First-principles data

When lanthanum chromium sulfide (LaCrS3) in Pnma is calculated with PBEsol+SOC, the largest on-site spin moment is 2.867 Bohr magnetons and the largest magnitude of the atomic orbital moment μL is 0.021 Bohr magnetons.
We ran DFT-PBEsol on potassium europium palladium oxide (KEuPdO3) in C2/m and found that its calculated energy gap between occupied and unoccupied states is 0.000 eV.
When HfZr3STe7 in P3m1 is calculated with optB88-vdW, the DOS near EF (about ±0.4 eV) is 0.325 states/eV per atom.
When InAl4P2Sb3 in Cm is calculated with DFT-HSE06, the formation energy is -0.37 eV atom⁻¹.
When neutral Si_{Sn} (site 2 of 2) in SnSiGe2 in Pmc2_1 (32-atom cell, from the pure elements) is calculated with MACE-MPA-0 (machine-learned potential), the defect formation energy is -0.03 eV.
We ran DFT-HSE06 on intermetallic Rh3NiAl6 in P3m1 and found that its DOS near EF (about ±0.2 eV) is 0.402 states/eV per atom.
We ran DFT-HSE06 on Ni_{Ir} in intermetallic Ir2Rh7 in P-31m (1 in 6) (remark: doubtful: it includes the strain energy of another functional's geometry) and found that its substitution energy E_sub is 0.75 eV.
We ran N12 on the (010) surface plane of Ag2SiSe3 in P2_1/c (3.4 Å film) and found that its ionization potential is 5.29 eV.
When InGa4PAs4 in Imm2 is calculated with DFT-PBEsol, the isotropic aggregate VP is 4.846 km s⁻¹, the transverse sound velocity vt of the polycrystalline aggregate is 2.772 km s⁻¹ and the θD^el is 321.6 K.
We ran DFT-PBEsol on In_{Si} in α-FeSi2 (1 in 16) and found that its DOS near EF (about ±0.4 eV) is 0.369 states/eV per atom.
When the (110) surface plane of intermetallic Ta2VFe in Fm-3m (8.7 Å film) is calculated with MS0 (remark: doubtful: it includes the strain energy of another functional's geometry), the E_surf is 2.86 J m-2.
When intermetallic Pd2InGa in P6_3/mmc is calculated with DFT-HSE06 (remark: doubtful: it includes the strain energy of another functional's geometry), the formation energy is -0.75 eV atom⁻¹.
When a neutral Sr interstitial in Sr4N2BrI in R-3m (32-atom cell, from the pure elements) is calculated with DFT-PBEsol, the defect formation energy is 4.70 eV.
When Ag_{Zn} (site 1 of 3) in magnesium zinc oxide (Mg2Zn5O7) in C2/m (1 in 15) is calculated with r²SCAN+D3(BJ), the cell spin magnetic moment is 1 Bohr magnetons and the largest on-site spin moment is 0.402 Bohr magnetons.
When a neutral Al interstitial in Mn2Al3Si2 in Cm (35-atom cell) is calculated with DFT (LDA), the DOS near EF (about ±0.4 eV) is 0.438 states/eV per atom, the cell spin magnetic moment is 0.000 Bohr magnetons and the largest on-site spin moment is 0.000 Bohr magnetons.
When the (010) surface plane of lead tin telluride (PbSn2Te3) in Immm (15.9 Å film) is calculated with HISS+SOC, the calculated direct gap Eg,dir is 0.246 eV.
We ran MACE-MPA-0 (machine-learned potential) on lanthanum iridium tin antimonide (LaIr2SnSb) in P4/nmm and found that its frequency of the lowest Γ-point optical mode (negative values denote imaginary frequencies) is 37.89 cm^-1.
When Ag8Cu8PO11 in C222 is calculated with AM05, the DOS near EF (about ±0.4 eV) is 0.324 states/eV per atom.
We ran DFT-r2SCAN on Cd_{Ag} (site 2 of 2) in scandium palladium silver oxide (Sc3PdAg3O8) in C2/m (1 in 6) (remark: doubtful: the cells may differ in a second way, such as a distortion that only some of them made, so their differences needn't come from the stated change) and found that its substitution energy E_sub is -0.82 eV.
We ran WC on Zr_{Ta} in intermetallic TiTaSn4 in I4/mcm (1 in 4) (remark: doubtful: it includes the strain energy of another functional's geometry) and found that its substitution energy E_sub is -0.66 eV.
When intermetallic AuAg in Pmma is calculated with rev-vdW-DF2, the DOS near EF (about ±0.2 eV) is 0.279 states/eV per atom and the mean magnitude of the group velocity on the Fermi surface is 11.89 10⁵ m/s.
We ran r²SCAN+D3(BJ) on Cl substituting for O in Sr2CoO2Br2 in I4/mmm (1 in 10) and found that its a is 4.132 Å, its c-axis length is 16.18 Å, its ⟨dNN⟩ (dopant site, 2-fold coordination) is 2.286 Å and its lattice volume change on a per-atom basis is 2.246 %.
We ran DFT-PBEsol on Ir_{W} (8-fold site) in tungsten arsenide (W2As3) in C2/m (1 in 12) and found that its substitution energy E_sub is 0.25 eV.
We ran rVV10 on a two-dimensional (2D) nanosheet of HfPt4S2Se8 in Cm (2 layers) (remark: doubtful) and found that its ionization potential is 5.27 eV.